Calculations on calcite-type CoCO$_3$ with r²SCAN+U+rVV10 yield a calculated band gap of 3.20 eV.